Relaxed structures from a DFT study of these cases:
- an O vacancy with added H near the interface of amorphous SiO2 on amorphous InGaZnO4
- an O vacancy near the interface of amorphous SiO2 on amorphous InGaZnO4

They can include metastable forms and reference structures, such as a clean host or a free molecule. Learned potentials proposed many of the starting structures, and made any amorphous part.

A periodic cell (Ga20HIn20O149Si35Zn20, charge +3), relaxed in HSE06:
245
Lattice="11 0 0 0 11 0 0 0 26.3236" pbc="T T T"
O 6.628 4.505 0.048
Si 9.034 10.05 0.026
O 9.405 0.566 0.202
O 6.454 1.859 0.317
O 4.351 3.716 0.468
O 1.557 7.397 0.564
Ga 6.09 0.102 0.661
Zn 8.615 2.148 0.672
O 1.919 2.295 0.759
In 5.123 5.766 0.878
O 2.033 10.245 0.857
O 9.352 6.119 1.004
O 6.347 7.46 1.051
O 9.571 9.111 1.215
Zn 0.221 6.139 1.369
In 8.256 7.676 1.811
Zn 2.876 3.768 1.993
Ga 1.31 8.703 1.977
O 8.993 3.211 2.21
In 1.89 0.887 2.287
O 1.007 4.625 2.315
O 6.078 10.716 2.436
O 4.291 5.321 2.703
Zn 4.745 9.302 2.824
Ga 10.653 3.474 2.934
O 2.929 8.4 2.895
O 0.208 7.377 3.011
O 5.987 2.782 3.17
O 0.843 10.12 3.187
O 0.355 1.851 3.316
O 3.556 10.888 3.34
O 3.056 2.458 3.455
Zn 7.848 2.449 3.56
O 8.153 8.483 3.696
Ga 5.58 4.461 3.793
Zn 3.773 6.909 3.858
Zn 7.448 10.267 3.874
In 5.058 1.155 4.035
O 7.037 5.567 3.959
Zn 0.832 5.756 4.175
O 8.573 0.793 4.288
O 5.227 8.136 4.348
Ga 2.335 9.846 4.272
O 10.367 4.403 4.563
In 10.029 8.082 4.635
In 10.643 0.533 4.737
O 2.519 6.063 5.012
Zn 6.908 7.337 4.97
Ga 2.579 2.151 5.222
O 6.174 10.831 5.263
O 1.779 0.481 5.433
In 8.431 4.884 5.407
O 4.802 4.493 5.465
O 7.336 3.098 5.586
O 10.598 9.709 5.678
O 8.721 6.895 5.804
O 2.759 8.95 5.763
O 4.272 1.811 5.914
O 0.281 6.937 6.023
Zn 5.105 9.267 6.035
O 1.896 3.508 6.307
In 7.965 1.206 6.409
O 10.142 1.773 6.377
Ga 3.228 4.909 6.365
Zn 10.89 3.565 6.45
Ga 1.97 7.465 6.543
Ga 5.707 3.489 6.757
O 6.318 7.911 6.993
O 9.476 4.745 7.31
In 2.074 10.428 7.317
Ga 10.07 6.591 7.444
O 3.089 6.341 7.498
O 8.27 10.466 7.456
O 6.162 1.812 7.62
Zn 10.127 9.728 7.558
O 4.309 10.131 7.623
Ga 4.532 0.957 7.673
O 6.643 4.889 7.663
O 4.034 3.83 7.913
Ga 7.607 8.82 7.921
O 2.77 1.225 8.206
O 1.608 8.559 8.161
O 9.284 8.063 8.254
Zn 10.367 1.573 8.416
Zn 5.742 6.608 8.404
O 8.504 2.212 8.486
Ga 2.4 2.982 8.466
O 0.348 10.906 8.47
Ga 8.013 4.029 8.617
O 0.432 6.113 8.727
O 0.564 3.21 8.758
Ga 6.814 1.521 9.435
In 2.337 6.952 9.415
O 4.402 7.646 9.518
O 6.913 9.155 9.609
O 5.056 0.73 9.72
Ga 10.825 4.676 9.656
Zn 4.836 4.078 9.835
In 4.814 9.625 9.753
O 6.643 3.339 9.945
O 8.996 4.862 9.962
Zn 0.936 9.65 10.017
O 3.127 3.02 10.257
O 6.385 6.178 10.434
O 3.569 5.559 10.601
O 2.896 10.136 10.77
O 7.683 0.79 10.876
In 8.392 9.804 10.865
O 10.356 10.397 10.918
In 3.207 1.131 11.028
O 1.428 8.007 11.079
Ga 8.012 5.87 11.221
O 0.578 4.997 11.325
Ga 4.859 6.766 11.293
O 9.832 2.515 11.5
Zn 2.401 4.292 11.52
O 9.09 7.269 11.692
In 7.808 2.726 11.807
Ga 10.662 0.921 11.931
O 1.356 1.612 12.042
O 4.835 8.524 12.036
O 5.808 2.582 12.402
In 0.181 6.936 12.352
Zn 10.637 3.865 12.633
O 7.692 4.689 12.616
In 2.765 8.949 12.687
O 7.64 9.556 12.779
O 3.696 1.193 13.098
O 4.644 5.772 13.111
O 2.249 6.911 13.372
O 10.016 0.069 13.511
O 2.53 4.218 13.465
Zn 8.59 7.985 13.474
Ga 5.855 9.249 13.477
Si 5.205 1.602 13.572
O 6.021 0.199 13.696
Zn 7.995 0.265 13.74
O 10.363 5.516 13.716
O 10.466 8.396 13.771
O 1.455 10.123 13.773
In 6.045 4.286 13.893
Si 3.174 5.678 13.855
In 2.002 2.118 14.014
O 8.319 2.152 14.071
O 10.954 2.735 14.186
Si 10.934 9.883 14.202
O 6.809 7.811 14.376
O 4.2 9.276 14.464
O 5.186 2.61 14.813
Si 9.573 2.576 15.013
Si 9.855 5.463 15.229
O 3.368 5.726 15.495
O 8.747 6.611 15.52
O 9.222 4.043 15.647
O 6.309 5.427 15.558
Si 7.107 6.795 15.613
O 10.531 10.06 15.792
O 2.122 2.087 16.012
Si 4.16 9.755 16.011
O 0.174 5.674 16.197
O 9.85 1.605 16.284
O 5.491 10.628 16.297
O 2.845 10.579 16.43
O 8.029 10.818 16.457
Si 9.629 0.055 16.671
Si 3.894 5.243 16.902
O 4.486 3.803 17.047
O 6.778 7.529 17.015
O 4.275 8.495 17.006
Si 2.565 1.029 17.1
Si 6.643 0.262 17.196
O 6.443 1.872 17.322
Si 0.691 5.641 17.669
O 2.287 5.03 17.791
Si 5.384 7.655 17.804
O 3.898 1.458 17.926
Si 5.071 2.546 17.856
O 4.617 6.222 17.934
O 10.001 10.874 18.241
O 1.431 0.902 18.268
O 0.657 7.072 18.35
O 10.825 4.626 18.634
H 2.502 4.683 18.698
O 6.624 10.717 18.715
Si 0.099 0.679 19.088
O 5.803 8.289 19.226
O 10.394 2.146 19.449
O 5.368 3.098 19.357
O 2.608 8.376 19.509
Si 10.1 3.641 19.59
Si 1.249 7.56 19.766
Si 5.903 9.809 19.821
O 4.358 10.266 20.125
O 3.103 4.225 20.37
O 0.354 0.092 20.546
O 0.195 8.483 20.539
Si 4.739 3.934 20.552
O 5.411 5.428 20.584
O 9.132 4.168 20.693
O 1.565 6.241 20.652
Si 3.402 9.12 20.723
O 6.693 9.904 21.205
O 4.363 8.014 21.405
Si 0.643 9.776 21.425
Si 2.472 5.235 21.517
Si 5.003 6.569 21.685
O 2.244 9.673 21.718
O 4.84 3.107 21.931
Si 8.69 3.937 22.288
O 7.336 3.128 22.393
O 3.709 5.835 22.374
O 6.348 6.771 22.519
O 1.518 4.566 22.612
O 8.768 8.032 22.792
O 10.779 9.788 22.759
Si 6.686 10.414 22.753
O 5.996 0.889 22.864
Si 5.938 2.484 22.942
O 9.9 3.105 22.945
O 8.566 5.399 22.976
O 8.271 10.615 23.086
Si 7.787 6.836 23.218
Si 9.341 9.45 23.401
O 5.987 9.35 23.711
Si 1.619 4.75 24.227
O 5.603 2.991 24.438
Si 10.342 3.139 24.51
O 2.08 6.235 24.631
O 2.455 3.481 24.791
O 0.091 4.583 24.784
O 7.505 6.87 24.817
O 0.372 1.969 24.879
O 2.63 8.95 25.008
O 9.555 9.331 24.98
O 2.719 0.732 25.11
O 9.004 3.307 25.401
Si 1.897 2.097 25.484
In 5.954 8.429 25.507
Si 2.582 7.43 25.608
In 8.435 5.26 25.788
O 4.161 7.109 25.916
Si 2.985 10.305 25.864
Si 5.688 3.186 26.051
O 7.346 9.93 26.285
O 4.592 10.197 26.27

A periodic cell (Ga20HIn20O149Si35Zn20, charge +2, net moment 1 μB), relaxed in HSE06:
245
Lattice="11 0 0 0 11 0 0 0 26.3236" pbc="T T T"
O 6.661 4.504 0.017
Si 9.062 10.038 0.028
O 9.429 0.547 0.263
O 6.482 1.856 0.334
O 4.39 3.712 0.48
O 1.566 7.389 0.569
Ga 6.12 0.097 0.665
Zn 8.635 2.146 0.684
O 1.958 2.29 0.769
In 5.161 5.758 0.87
O 9.354 6.094 0.936
O 2.046 10.238 0.863
O 6.341 7.477 1.076
O 9.611 9.073 1.195
Zn 0.215 6.116 1.337
In 8.276 7.647 1.775
Zn 2.9 3.757 1.986
Ga 1.306 8.689 1.972
O 9.007 3.195 2.238
In 1.904 0.876 2.288
O 1.016 4.618 2.312
O 6.091 10.709 2.442
O 4.309 5.314 2.698
Zn 4.759 9.282 2.806
Ga 10.67 3.464 2.941
O 2.931 8.388 2.896
O 0.205 7.356 2.999
O 5.997 2.765 3.182
O 0.85 10.103 3.191
O 0.377 1.841 3.327
O 3.567 10.872 3.339
O 3.071 2.45 3.46
Zn 7.857 2.43 3.569
O 8.165 8.464 3.668
Ga 5.586 4.445 3.792
Zn 3.785 6.896 3.851
Zn 7.46 10.246 3.869
In 5.069 1.135 4.04
O 7.043 5.55 3.96
Zn 0.846 5.75 4.158
O 8.583 0.773 4.296
O 5.235 8.127 4.349
Ga 2.349 9.825 4.265
O 10.384 4.394 4.57
In 10.034 8.073 4.621
In 10.653 0.521 4.739
O 2.529 6.052 5.008
Zn 6.919 7.329 4.954
Ga 2.588 2.137 5.223
O 6.19 10.814 5.267
O 1.787 0.467 5.435
In 8.443 4.872 5.401
O 4.808 4.477 5.465
O 7.348 3.087 5.594
O 10.59 9.697 5.678
O 8.725 6.887 5.793
O 2.77 8.939 5.763
O 4.278 1.791 5.918
O 0.287 6.931 6.013
Zn 5.115 9.257 6.042
O 1.907 3.496 6.311
In 7.974 1.193 6.413
O 10.151 1.761 6.381
Ga 3.237 4.901 6.365
Zn 10.898 3.556 6.455
Ga 1.976 7.455 6.54
Ga 5.718 3.483 6.762
O 6.326 7.908 7.004
O 9.482 4.74 7.304
In 2.084 10.417 7.32
Ga 10.074 6.584 7.433
O 3.096 6.333 7.498
O 8.277 10.462 7.474
O 6.168 1.802 7.622
Zn 10.135 9.715 7.562
O 4.313 10.123 7.63
Ga 4.536 0.95 7.684
O 6.647 4.887 7.664
O 4.042 3.822 7.914
Ga 7.611 8.818 7.941
O 1.606 8.55 8.149
O 2.771 1.221 8.209
O 9.289 8.05 8.251
Zn 10.37 1.565 8.424
Zn 5.741 6.609 8.413
O 8.511 2.213 8.488
Ga 2.403 2.98 8.463
O 0.355 10.898 8.473
Ga 8.014 4.028 8.623
O 0.441 6.106 8.712
O 0.564 3.209 8.755
Ga 6.819 1.519 9.437
In 2.333 6.956 9.416
O 4.395 7.65 9.523
O 6.919 9.15 9.63
O 5.055 0.73 9.72
Ga 10.824 4.679 9.651
Zn 4.838 4.076 9.844
In 4.819 9.624 9.775
O 6.645 3.338 9.942
O 8.996 4.889 9.949
Zn 0.931 9.666 10.034
O 3.122 3.024 10.255
O 6.373 6.178 10.437
O 3.565 5.559 10.598
O 2.89 10.14 10.776
O 7.679 0.784 10.875
In 8.388 9.796 10.91
O 10.347 10.414 10.922
In 3.195 1.137 11.03
O 1.418 8.017 11.076
Ga 8.007 5.878 11.221
O 0.574 5.013 11.317
Ga 4.849 6.766 11.306
O 9.823 2.531 11.485
Zn 2.393 4.297 11.522
O 9.068 7.291 11.702
In 7.799 2.709 11.827
Ga 10.646 0.938 11.941
O 1.345 1.622 12.036
O 4.833 8.534 12.036
O 5.786 2.584 12.386
In 0.174 6.959 12.359
Zn 10.618 3.892 12.624
O 7.685 4.686 12.601
In 2.759 8.964 12.709
O 7.643 9.561 12.823
O 3.68 1.195 13.092
O 4.631 5.778 13.113
O 2.247 6.922 13.369
O 10.002 0.085 13.516
O 2.517 4.226 13.462
Zn 8.583 7.976 13.516
Ga 5.843 9.256 13.492
Si 5.189 1.608 13.562
O 6.008 0.207 13.685
O 10.361 5.544 13.706
Zn 7.983 0.257 13.827
O 10.462 8.421 13.776
O 1.441 10.148 13.776
In 6.04 4.287 13.892
Si 3.162 5.682 13.867
In 1.983 2.122 14.017
O 8.3 2.163 14.052
O 10.934 2.75 14.158
Si 10.922 9.908 14.22
O 6.767 7.811 14.384
O 4.176 9.296 14.459
O 5.171 2.616 14.8
Si 9.554 2.605 14.995
Si 9.854 5.494 15.226
O 6.343 5.405 15.543
O 3.351 5.722 15.5
O 8.738 6.654 15.481
O 9.191 4.075 15.595
Si 7.092 6.792 15.613
O 10.515 10.092 15.806
O 2.105 2.086 16.005
Si 4.138 9.767 16.015
O 0.149 5.7 16.201
O 9.838 1.636 16.255
O 5.483 10.624 16.283
O 2.827 10.589 16.435
O 8.018 10.854 16.426
Si 9.621 0.1 16.692
Si 3.801 5.229 16.937
O 4.461 3.81 17.043
O 6.748 7.502 17.02
O 4.262 8.495 16.988
Si 2.523 1.036 17.117
Si 6.628 0.27 17.189
O 6.405 1.872 17.311
Si 0.602 5.613 17.71
O 2.233 4.988 17.779
Si 5.348 7.64 17.802
O 3.867 1.466 17.927
Si 5.041 2.554 17.859
O 4.556 6.224 17.933
O 1.385 0.914 18.262
O 0.698 7.081 18.324
O 9.96 10.959 18.259
H 2.416 4.588 18.667
O 10.78 4.655 18.672
O 6.623 10.701 18.698
Si 0.042 0.811 19.124
O 5.777 8.284 19.217
Si 9.648 3.642 19.292
O 5.347 3.099 19.355
O 10.418 2.248 19.508
O 2.625 8.39 19.497
Si 1.262 7.566 19.745
Si 5.901 9.802 19.813
O 4.367 10.274 20.13
O 3.1 4.21 20.392
O 0.332 0.119 20.541
O 0.204 8.5 20.501
Si 4.735 3.945 20.555
O 5.395 5.445 20.562
O 9.142 4.232 20.737
O 1.598 6.281 20.669
Si 3.4 9.129 20.721
O 6.702 9.885 21.193
O 4.362 8.026 21.419
Si 0.636 9.798 21.385
Si 2.462 5.234 21.515
Si 4.995 6.572 21.678
O 2.238 9.692 21.701
O 4.886 3.13 21.936
Si 8.746 3.942 22.266
O 3.713 5.83 22.376
O 7.387 3.124 22.451
O 6.357 6.758 22.501
O 1.522 4.579 22.631
O 10.784 9.771 22.736
Si 6.691 10.412 22.736
O 6.011 0.889 22.836
O 8.774 8.015 22.8
Si 5.98 2.488 22.936
O 9.93 3.101 22.978
O 8.564 5.369 23.103
O 8.274 10.6 23.079
Si 7.783 6.827 23.222
Si 9.353 9.442 23.385
O 5.979 9.367 23.711
Si 1.635 4.745 24.235
O 5.608 2.952 24.445
Si 10.369 3.121 24.524
O 2.097 6.228 24.65
O 2.482 3.478 24.801
O 0.12 4.566 24.826
O 7.473 6.906 24.823
O 0.402 1.952 24.907
O 2.652 8.945 25.021
O 9.577 9.347 24.968
O 2.751 0.728 25.124
O 9.044 3.279 25.437
Si 1.927 2.095 25.49
In 5.965 8.43 25.5
Si 2.6 7.423 25.616
In 8.461 5.25 25.677
O 4.177 7.106 25.93
Si 3.007 10.299 25.874
Si 5.718 3.178 26.044
O 7.373 9.918 26.297
O 4.611 10.189 26.293

A periodic cell (Ga20HIn20O149Si35Zn20, net moment 1 μB), relaxed in HSE06:
245
Lattice="11 0 0 0 11 0 0 0 26.3236" pbc="T T T"
O 6.904 4.547 0.009
Si 9.311 10.065 0.074
O 7.623 9.964 0.168
O 9.765 0.542 0.34
O 6.731 1.894 0.411
O 4.667 3.763 0.548
O 1.552 7.504 0.537
Zn 8.865 2.147 0.552
Zn 0.441 5.802 0.569
Ga 6.282 0.156 0.716
O 2.176 2.503 0.72
O 2.174 10.464 0.82
In 5.415 5.798 0.917
O 9.536 6.062 0.944
O 6.666 7.453 1.107
O 9.996 9.058 1.171
In 8.632 7.596 1.867
Ga 0.922 8.716 1.929
Zn 3.004 3.878 1.972
In 1.92 1.009 2.2
O 9.068 3.209 2.151
O 1.051 4.735 2.181
O 6.042 10.776 2.475
O 4.324 5.404 2.67
Zn 4.61 9.385 2.746
Ga 10.696 3.603 2.852
O 2.713 8.464 2.857
O 10.956 7.479 3.087
O 0.748 10.254 3.118
O 5.995 2.832 3.192
O 0.445 2.001 3.304
O 3.126 2.535 3.438
Zn 7.86 2.487 3.429
O 3.511 10.937 3.365
O 8.162 8.551 3.643
Ga 5.55 4.503 3.798
Zn 3.661 6.986 3.754
Zn 7.412 10.302 3.848
O 7.014 5.605 3.916
Zn 0.799 5.902 3.895
In 5.037 1.2 4.023
O 8.551 0.848 4.229
Ga 2.232 9.854 4.168
O 5.137 8.209 4.279
O 10.354 4.518 4.487
In 10.633 0.624 4.648
Zn 6.841 7.396 4.844
In 9.944 8.168 4.774
O 2.411 6.135 4.939
Ga 2.553 2.203 5.169
O 6.17 10.889 5.268
O 1.728 0.561 5.397
In 8.411 4.942 5.368
O 4.755 4.578 5.458
O 7.289 3.177 5.599
O 2.623 9.018 5.72
O 10.538 9.845 5.711
O 8.584 6.955 5.817
O 4.245 1.876 5.902
Zn 5.061 9.317 5.986
O 0.182 7.023 6.102
O 10.101 1.867 6.302
O 1.862 3.56 6.254
Zn 10.867 3.659 6.328
Ga 3.144 4.98 6.291
In 7.923 1.265 6.351
Ga 1.884 7.532 6.524
Ga 5.647 3.538 6.746
O 6.234 7.965 6.973
O 9.447 4.796 7.28
In 1.996 10.492 7.257
O 2.985 6.382 7.452
Ga 10.009 6.634 7.506
O 8.177 10.533 7.455
Ga 4.495 0.984 7.646
O 6.121 1.848 7.604
Zn 10.04 9.836 7.59
O 4.245 10.162 7.568
O 6.584 4.925 7.684
O 3.986 3.895 7.897
Ga 7.527 8.872 7.896
O 2.734 1.269 8.175
O 1.582 8.631 8.187
Zn 10.352 1.665 8.337
O 9.215 8.136 8.25
O 8.478 2.245 8.444
Zn 5.709 6.644 8.4
O 0.307 10.99 8.45
Ga 2.385 3.027 8.456
Ga 7.964 4.045 8.599
O 0.553 3.266 8.739
O 0.361 6.175 8.783
Ga 6.797 1.505 9.397
In 2.29 6.983 9.404
O 4.351 7.655 9.502
O 6.847 9.146 9.602
O 5.019 0.73 9.678
Ga 10.783 4.693 9.659
In 4.748 9.636 9.716
Zn 4.818 4.098 9.82
O 6.615 3.324 9.926
O 8.949 4.903 9.925
Zn 0.915 9.66 9.993
O 3.11 3.029 10.249
O 6.309 6.164 10.429
O 3.5 5.571 10.564
O 7.659 0.747 10.828
O 2.853 10.138 10.751
In 8.341 9.725 10.898
O 10.304 10.364 10.87
In 3.156 1.135 11.007
O 1.389 8.011 11.099
Ga 7.944 5.857 11.216
O 0.536 4.986 11.323
Ga 4.788 6.75 11.312
O 9.777 2.513 11.451
Zn 2.369 4.299 11.52
O 8.998 7.284 11.682
In 7.748 2.674 11.803
Ga 10.594 0.905 11.873
O 1.292 1.593 12.003
O 4.755 8.502 12.06
O 5.736 2.514 12.354
In 0.136 6.928 12.357
Zn 10.575 3.853 12.62
O 7.615 4.646 12.568
In 2.703 8.928 12.734
O 7.579 9.507 12.81
O 3.625 1.153 13.072
O 4.585 5.721 13.061
O 9.942 0.056 13.446
O 2.208 6.87 13.384
Si 5.136 1.557 13.544
O 2.474 4.182 13.451
Zn 8.522 7.927 13.531
Ga 5.765 9.211 13.524
O 5.942 0.148 13.67
O 10.259 5.514 13.654
O 10.412 8.401 13.734
Zn 7.92 0.219 13.764
O 1.38 10.136 13.774
In 5.981 4.242 13.887
Si 3.139 5.633 13.885
In 1.926 2.078 14.001
O 8.242 2.118 14.011
O 10.874 2.704 14.153
Si 10.85 9.891 14.183
O 6.684 7.791 14.407
O 4.102 9.221 14.517
O 5.141 2.563 14.778
Si 9.48 2.573 14.975
Si 9.782 5.476 15.195
O 8.68 6.663 15.422
O 9.11 4.051 15.539
O 6.381 5.33 15.511
O 3.454 5.643 15.469
Si 7.033 6.753 15.62
O 10.388 10.068 15.749
O 2.1 1.995 15.972
O 0.061 5.705 16.135
Si 4.077 9.694 16.081
O 9.722 1.592 16.234
O 5.395 10.606 16.281
O 2.758 10.506 16.502
O 7.908 10.798 16.488
Si 9.511 0.054 16.68
Si 3.62 5.121 16.996
O 6.68 7.416 17.046
Si 2.473 0.985 17.136
O 4.41 3.737 17.063
O 4.248 8.467 17.102
Si 6.514 0.193 17.259
O 6.314 1.788 17.434
O 2.124 4.963 17.605
Si 0.608 5.511 17.629
Si 4.95 2.523 17.948
O 4.488 6.112 17.94
Si 5.287 7.5 17.868
O 3.788 1.407 17.995
O 1.284 0.895 18.222
O 9.892 10.869 18.227
O 0.578 6.986 18.3
O 10.666 4.519 18.488
O 6.455 10.524 18.73
Si 10.965 0.724 19.1
Si 9.581 3.562 19.226
O 5.752 8.062 19.323
O 5.289 3.077 19.437
O 10.282 2.126 19.505
O 2.61 8.023 19.667
Si 1.163 7.298 19.76
Si 5.859 9.588 19.895
O 4.33 9.927 20.324
O 2.982 3.761 20.503
O 1.329 5.897 20.524
O 0.302 10.951 20.463
O 0.188 8.307 20.561
Si 4.582 3.773 20.693
O 9.132 4.19 20.684
O 5.019 5.327 20.857
Si 3.335 8.794 20.896
H 0.598 3.518 20.998
Si 1.679 4.461 21.157
O 6.721 9.774 21.238
Si 0.619 9.659 21.354
O 2.188 9.555 21.737
O 4.07 7.676 21.816
O 4.976 2.983 22.044
Si 4.974 6.37 22.083
Si 8.85 3.952 22.25
O 6.494 6.834 22.325
O 7.572 3 22.488
O 1.943 4.776 22.721
O 10.827 9.761 22.735
O 8.872 7.999 22.815
Si 6.764 10.341 22.767
O 6.101 0.812 22.891
Si 6.144 2.413 22.99
O 10.189 3.407 22.971
O 8.559 5.372 23.039
O 8.345 10.569 23.079
Si 7.832 6.834 23.186
O 4.396 5.574 23.396
Si 9.421 9.42 23.399
O 6.113 9.312 23.803
Si 2.937 5.07 23.932
O 5.839 2.89 24.511
Si 10.578 3.447 24.551
O 0.746 2.365 24.817
O 2.982 3.691 24.794
O 2.376 6.339 24.783
O 7.529 6.888 24.785
O 9.658 9.345 24.986
O 2.988 0.927 25.099
O 10.898 4.934 25.149
O 2.834 9.088 25.084
O 9.141 3.18 25.289
Si 2.253 2.368 25.426
In 8.703 5.271 25.599
In 6.189 8.448 25.62
Si 2.76 7.59 25.738
Si 3.176 10.489 25.878
Si 5.976 3.216 26.087
O 4.31 7.301 26.221
O 4.784 10.319 26.308

A periodic cell (Ga20HIn20O149Si35Zn20, charge -1), relaxed in HSE06:
245
Lattice="11 0 0 0 11 0 0 0 26.3236" pbc="T T T"
Si 9.312 10.057 0.071
O 7.624 9.965 0.155
O 9.77 0.533 0.338
O 6.739 1.893 0.406
O 4.673 3.755 0.546
O 1.545 7.506 0.527
Zn 8.873 2.141 0.555
Zn 0.438 5.796 0.564
Ga 6.287 0.156 0.713
O 2.18 2.504 0.716
O 2.182 10.473 0.811
In 5.413 5.797 0.913
O 9.532 6.059 0.927
O 6.657 7.458 1.106
O 9.989 9.048 1.17
In 8.624 7.58 1.87
Ga 0.912 8.703 1.931
Zn 3.002 3.879 1.972
O 9.067 3.209 2.149
In 1.922 1.008 2.197
O 1.05 4.734 2.177
O 6.045 10.773 2.47
O 4.317 5.399 2.665
Zn 4.615 9.377 2.741
Ga 10.696 3.601 2.849
O 2.705 8.457 2.852
O 10.949 7.468 3.086
O 0.746 10.248 3.113
O 5.994 2.832 3.188
O 0.442 1.995 3.296
O 3.123 2.531 3.435
Zn 7.859 2.485 3.428
O 3.513 10.93 3.36
O 8.159 8.544 3.647
Zn 3.66 6.982 3.749
Ga 5.549 4.504 3.793
Zn 7.411 10.297 3.846
O 7.013 5.608 3.911
Zn 0.798 5.897 3.898
In 5.038 1.198 4.02
O 8.551 0.844 4.224
Ga 2.232 9.848 4.162
O 5.132 8.206 4.277
O 10.358 4.513 4.487
In 10.631 0.62 4.645
Zn 6.838 7.394 4.849
In 9.941 8.166 4.776
O 2.411 6.134 4.939
Ga 2.55 2.202 5.168
O 6.17 10.886 5.267
O 1.727 0.559 5.392
In 8.413 4.938 5.362
O 4.754 4.577 5.455
O 7.286 3.174 5.599
O 2.623 9.016 5.718
O 10.545 9.841 5.715
O 8.585 6.95 5.827
O 4.243 1.872 5.9
Zn 5.056 9.316 5.984
O 0.182 7.018 6.103
In 7.919 1.258 6.347
O 10.098 1.861 6.303
O 1.86 3.558 6.256
Zn 10.864 3.654 6.329
Ga 3.144 4.979 6.291
Ga 1.883 7.53 6.524
Ga 5.648 3.536 6.744
O 6.231 7.963 6.971
O 9.443 4.79 7.283
In 1.989 10.491 7.254
O 2.987 6.381 7.453
Ga 10.002 6.631 7.504
O 8.175 10.53 7.458
Ga 4.49 0.983 7.645
O 6.118 1.845 7.604
Zn 10.037 9.831 7.592
O 4.242 10.161 7.569
O 6.578 4.923 7.689
O 3.985 3.892 7.896
Ga 7.524 8.867 7.898
O 2.729 1.267 8.175
O 1.582 8.629 8.187
Zn 10.348 1.662 8.339
O 9.212 8.133 8.258
O 8.475 2.243 8.447
Zn 5.7 6.641 8.396
Ga 2.38 3.027 8.454
O 0.304 10.987 8.455
Ga 7.964 4.045 8.598
O 0.548 3.263 8.742
O 0.358 6.174 8.783
Ga 6.795 1.504 9.395
In 2.287 6.98 9.406
O 4.348 7.654 9.506
O 6.842 9.145 9.604
O 5.015 0.733 9.68
Ga 10.781 4.692 9.66
In 4.744 9.636 9.714
Zn 4.815 4.096 9.816
O 6.613 3.322 9.928
O 8.947 4.901 9.929
Zn 0.914 9.662 9.994
O 3.104 3.029 10.249
O 6.312 6.169 10.436
O 3.501 5.57 10.569
O 7.655 0.745 10.829
O 2.853 10.137 10.758
In 8.34 9.723 10.897
O 10.304 10.363 10.88
In 3.157 1.135 11.008
O 1.387 8.011 11.102
Ga 7.945 5.858 11.22
O 0.532 4.987 11.325
Ga 4.788 6.751 11.313
O 9.775 2.512 11.454
Zn 2.365 4.299 11.521
O 8.998 7.284 11.688
In 7.745 2.672 11.801
Ga 10.593 0.905 11.88
O 1.292 1.591 12.007
O 4.756 8.502 12.066
O 5.733 2.515 12.354
In 0.136 6.931 12.363
Zn 10.564 3.861 12.62
O 7.618 4.644 12.571
In 2.702 8.931 12.735
O 7.58 9.509 12.814
O 3.624 1.153 13.076
O 4.587 5.721 13.065
O 2.211 6.871 13.386
O 9.945 0.057 13.457
Si 5.135 1.558 13.545
O 2.475 4.184 13.453
Zn 8.523 7.929 13.536
Ga 5.765 9.212 13.527
O 5.941 0.149 13.673
O 10.26 5.522 13.661
O 10.411 8.403 13.744
Zn 7.922 0.217 13.773
O 1.382 10.134 13.786
In 5.985 4.243 13.89
Si 3.141 5.634 13.887
In 1.922 2.081 14.002
O 8.239 2.116 14.007
O 10.871 2.71 14.149
Si 10.852 9.892 14.196
O 6.686 7.796 14.414
O 4.101 9.222 14.52
O 5.143 2.564 14.779
Si 9.477 2.575 14.971
Si 9.784 5.477 15.204
O 8.681 6.666 15.43
O 9.098 4.053 15.523
O 6.378 5.336 15.512
O 3.456 5.646 15.47
Si 7.035 6.756 15.626
O 10.39 10.067 15.762
O 2.098 1.994 15.972
O 0.059 5.695 16.145
Si 4.076 9.695 16.084
O 9.731 1.59 16.22
O 5.399 10.6 16.282
O 2.76 10.509 16.505
O 7.911 10.803 16.487
Si 9.514 0.062 16.689
Si 3.617 5.12 16.998
O 6.678 7.421 17.049
Si 2.465 0.987 17.141
O 4.413 3.74 17.06
O 4.245 8.467 17.103
Si 6.517 0.196 17.258
O 6.305 1.786 17.427
O 2.126 4.958 17.603
Si 0.599 5.492 17.648
Si 4.948 2.525 17.947
O 4.486 6.112 17.941
Si 5.283 7.501 17.87
O 3.783 1.411 17.995
O 1.276 0.893 18.223
O 9.886 10.892 18.237
O 0.596 6.984 18.294
O 10.68 4.517 18.521
O 6.458 10.523 18.728
Si 10.954 0.763 19.114
Si 9.475 3.559 19.159
O 5.747 8.066 19.324
O 5.28 3.074 19.437
O 10.297 2.16 19.529
O 2.619 8.044 19.658
Si 1.176 7.304 19.751
Si 5.863 9.591 19.895
O 4.338 9.938 20.332
O 2.975 3.75 20.507
O 1.369 5.919 20.534
O 0.303 10.96 20.464
O 0.196 8.313 20.55
Si 4.574 3.772 20.692
O 9.138 4.214 20.685
O 5.002 5.33 20.851
Si 3.339 8.804 20.895
H 0.578 3.539 20.988
Si 1.669 4.463 21.15
O 6.733 9.771 21.233
Si 0.62 9.666 21.344
O 2.189 9.562 21.735
O 4.075 7.685 21.812
O 4.98 2.99 22.044
Si 4.972 6.371 22.077
Si 8.86 3.956 22.233
O 6.496 6.823 22.315
O 7.579 3.005 22.495
O 1.941 4.766 22.719
O 10.827 9.753 22.728
O 8.869 7.995 22.811
Si 6.767 10.342 22.762
O 6.107 0.814 22.875
Si 6.153 2.416 22.984
O 10.191 3.402 22.972
O 8.561 5.366 23.064
O 8.348 10.565 23.083
Si 7.831 6.829 23.184
O 4.392 5.58 23.391
Si 9.424 9.414 23.396
O 6.107 9.316 23.793
Si 2.931 5.076 23.926
O 5.837 2.879 24.508
Si 10.584 3.441 24.547
O 0.754 2.361 24.812
O 2.983 3.702 24.797
O 2.37 6.351 24.767
O 7.519 6.896 24.782
O 9.665 9.339 24.983
O 2.998 0.934 25.091
O 10.909 4.928 25.144
O 2.834 9.095 25.078
O 9.152 3.173 25.294
Si 2.259 2.373 25.423
In 8.704 5.266 25.578
In 6.184 8.449 25.614
Si 2.755 7.595 25.73
Si 3.182 10.496 25.87
Si 5.98 3.213 26.081
O 4.303 7.3 26.214
O 6.904 4.548 26.316
O 4.79 10.324 26.295
